We ran CCSD(T)//ωB97X-D3(BJ) on the gas-phase dissociation (SiH3)2O → SiH3 + SiH3O (remark: not checked against measurements) and found that its dissociation energy at 0 K is 5.54 eV.

We ran transition-state theory on RPBE with r²SCAN+rVV10's prefactor on a single Mo adatom on one layer of pseudomorphic Au on W(110) (remark: not checked against measurements; the added element's arrangement is assumed; the prefactor is assumed, and may be tenfold off) and found that its exchange rate per path with a surface atom at 25 °C is 3.5e+07 s⁻¹, its exchange rate per path with a surface atom at 100 °C is 3.2e+08 s⁻¹, its exchange rate per path with a surface atom at 250 °C is 3.9e+09 s⁻¹ and its exchange rate per path with a surface atom at 400 °C is 1.6e+10 s⁻¹.

When the reaction Si2H5* + H* → SiH2* + SiH4(g) (elimination from an adsorbed fragment; the group's SiH3 leaves with the other site's H) at neighbouring atoms of two dimers in one row (Si-Si2H5 and Si-H) on otherwise H-passivated Si(001)-2×1 surface (A = 2.36 nm² per surface cell) is calculated with RPBE//r²SCAN+rVV10 (remark: not checked against measurements), the activation energy Ea is 2.68 eV and the reverse barrier from the adsorbed products is 1.57 eV.

When the gas-phase reaction InCl(AsH3)⁻ → In(AsH3)⁻ + Cl is calculated with ωB97M-V//ωB97X-D3(BJ) (remark: not checked against measurements), the ΔE of dissociation at 0 K is 4.64 eV.

When the surface step CuI* + Si* → Cu* + SiI* on the Cu(111) surface is calculated with r²SCAN+rVV10//rev-vdW-DF2 (remark: the same calculation in rev-vdW-DF2 missed its lab check; only an estimate, as no saddle converged; the top lies below the separated reactants or products), the E_act vs. separately adsorbed reactants is 0.30 eV.

When the SiF3-SiH3 + CH3CO3H reaction (aqueous Si-Si oxidation, cluster model of Si) (extra explicit H2O: 3, etchant: 1 mol/L, reaction type: multistep oxidation) is calculated with ωB97M-V/SMD//B3LYP-D4 (remark: this method missed its lab check), the free energy of the pre-reaction complex with respect to the isolated reactants at 25 °C is 26.2 kJ mol⁻¹, the Gibbs energy of activation for TS1 measured from the separated reactants (Si-O formation and H transfer, 25 °C) is 35.8 kJ mol⁻¹, the ΔGIM relative to the sum of the isolated reactants (adduct intermediate, T = 25 °C) is 27.0 kJ mol⁻¹, the second transition-state free energy at 25 °C for silicon–oxygen bond formation with hydrogen transfer and cleavage of the Si–Si and O–O bonds, referenced to infinitely separated reactants is 52.5 kJ mol⁻¹ and the ΔG of the product complex vs. separated reactants (25 °C) is -524.9 kJ mol⁻¹.

We ran r²SCAN-D4//rev-vdW-DF2 on solid Ru(C12H13)(C5Me5) (C12H13 has SMILES CC1(C)C=CC=C2C=CC=C[C-]21) (P21/c phase, molecular solid, 4 formula units in each primitive cell) (remark: the same calculation in rev-vdW-DF2 missed its lab check on differences between like compounds) and found that its magnitude of the static lattice energy (vibrations neglected) is 101.9 kJ mol⁻¹, its sublimation enthalpy at 298 K, estimated as the static lattice energy magnitude minus 2RT is 96.9 kJ mol⁻¹ and its D4 contribution to ΔE_sub (static) is 76.2 kJ mol⁻¹.

We ran harmonic transition-state theory on RPBE//rev-vdW-DF2 on the reaction SiH3Cl* → SiH2Cl* + H* on Si-terminated C54-TiSi2(111) precovered with 17.6 Ti per nm² (1.36 nm² cell) (remark: the program warned about an electronic state; an adsorbed state may be short-lived; the path may rise further; only an estimate, as no saddle converged; may be too fast, as any rise to the separated fragments isn't counted; a reactant or product has no intact minimum; further bonds break past the saddle) and found that its log₁₀(k_−1/s⁻¹), reverse step, per site with θ = 1 for each reacting adsorbate, T = 300 °C is -10.0.